Calculated properties

r2SCAN-D4//ωB97X-D3(BJ) run on gaseous Mn(SiH3)(CO)4⁺, doublet, rearranged, cation of: tetracarbonyl(silyl)manganese finished: electronic energy of the quartet relative to the doublet = 0.94 eV